DFT results

PBEsol gives Cu substituting for Ni at the coincidence interface of NiAl(110) with bcc Ta(110) (one solute atom per 0.70 nm², matched at 2:3 surface cells, rotated by 0°, Ta strained by 0.1% and 0.1%) (remark: the same calculation in r2SCAN missed its lab check; an idealized interface, with no sites tried inside the Ta; the conductor would break within itself first) a free-surface minus interface segregation energy per solute atom (Rice-Wang, negative = embrittling), with the solute on the NiAl fracture surface of -0.28 eV.

PBEsol gives Ta substituting for Co at the coincidence interface of Si-terminated CoSi2(111) with Ta-terminated WC-type TaN(0001) (solute coverage 1 atom per 0.86 nm², 7:12 coincidence cell, 10.9° rotation, TaN strained -2.2% and -2.2%) (remark: the same calculation in r2SCAN missed its lab check; an idealized interface, with no sites tried inside the TaN; the conductor would break within itself first) a free-surface minus interface segregation energy per solute atom (Rice-Wang, negative = embrittling), with the solute on the TaN fracture surface of 2.63 eV.

r2SCAN gives interstitial B at the tetragonal MoSi2(110)/Ru(0001) coincidence interface (1.24 nm² of interface per solute atom, supercell with 7:19 surface cells, rotation angle 4.2°, in-plane strains in Ru of 1.6% and 1.3%) (remark: this method missed its lab check; an idealized interface, with no sites tried inside the Ru; the conductor would break within itself first) a free-surface minus interface segregation energy per solute atom (Rice-Wang, negative = embrittling), with the solute on the MoSi2 fracture surface of 0.23 eV and a W_sep(segregated) − W_sep(clean) per unit area, solute on the MoSi2 fracture surface of 0.03 J m-2.

PBEsol gives tetragonal MoSi2(110) ∥ 3C-SiC(111) (Si-terminated) coincidence interface with C on an Si site (solute coverage 1 atom per 0.71 nm², 4:9 coincidence cell, 0.1° rotation, SiC strained -2% and -2.3%) (remark: the same calculation in r2SCAN missed its lab check; an idealized interface, with no sites tried inside the SiC; a lower, rearranged form isn't counted; includes a transfer of charge that parted faces wouldn't have) a free-surface minus interface segregation energy per solute atom (Rice-Wang, negative = embrittling), with the solute on the SiC fracture surface of -0.86 eV.

RPBE gives Cu replacing W at the coincidence heterointerface of the tetragonal polymorph of WSi2, (110) face, and the N-terminated (111) face of TiN (solute coverage 1 atom per 0.71 nm², 4:9 coincidence cell, 0.2° rotation, TiN strained 1.2% and 0.4%) (remark: the same calculation in r2SCAN missed its lab check; an idealized interface, with no sites tried inside the TiN; the fracture surfaces are metastable) a free-surface minus interface segregation energy per solute atom (Rice-Wang, negative = embrittling), with the solute on the WSi2 fracture surface of -1.63 eV.

PBEsol predicts that substitutional P on Al sites at the RuAl(110)/TiN(111) interface (N-terminated TiN) (solute coverage 1 atom per 1.64 nm², 13:21 coincidence cell, 11.3° rotation, TiN strained 1.7% and -1.2%) (remark: the same calculation in r2SCAN missed its lab check; an idealized interface, with no sites tried inside the TiN) has a free-surface minus interface segregation energy per solute atom (Rice-Wang, negative = embrittling), with the solute on the RuAl fracture surface of -0.55 eV.

RPBE gives interstitial O at the Σ5 (310)[001] symmetric tilt grain boundary in θ-CuAl2 (area per solute atom of 0.91 nm²) (remark: not checked against measurements; the fracture surfaces are metastable) a Rice-Wang strengthening energy per solute atom (positive = strengthening, negative = embrittling), solute in its most stable site on either fracture surface of -0.51 eV.

r2SCAN gives Ru at the Σ3 (112)[1-10] symmetric tilt grain boundary in fcc Ir (one solute atom per 0.72 nm²) (remark: only its sign was checked against measurements) a Rice-Wang strengthening energy per solute atom (positive = strengthening, negative = embrittling), solute in its most stable site on either fracture surface of -0.07 eV and a Δ(2γ_int), solute at its most stable site on either fracture surface of -0.02 J m-2.